With HSE06 on r2SCAN+rVV10 geometries, we obtain for 1L AlInTe3 (α-In2Se3 prototype, bottom→top Te-Al-Te-In-Te) (the polar form is the one with its fourfold metal below, uniform polarization reversal at fixed lattice) (remark: not checked against measurements; not at this method's own saddle) a switching barrier, polar → reversed form of 102.14 meV per 5-atom cell.